1. Al2O3: α-Al2O3 with 1 Mg and 2 H added, and 1 Al removed, in charge state +1, structure 8a6fd6: r²SCAN E_rel (start = 0) -0.53 eV